Computed values

interstitial C near the a-Al2O3/a-InGaZn4O7 interface, 1.3 Å into the amorphous Al2O3 from interface 2, bonded to 2 O + 1 Zn at charge +2, bonded to 1 Al + 1 In + 2 O at charge 0 by HSE06 hybrid DFT (remark: one site in one model; one charge is only metastable; includes a wider rearrangement of the stack; not converged with the cell's size; its depth differs with its charge; this method missed its lab check; includes rebonding) => vertical charge transition level above the VBM of amorphous InGaZn4O7 (charge +1 → +2) 0.42 eV, ionic relaxation energy in charge state +2 after a vertical transition from charge state +1 2.74 eV, configuration-coordinate difference ΔQ between the +2 and +1 charge states 24.7 amu^½ Å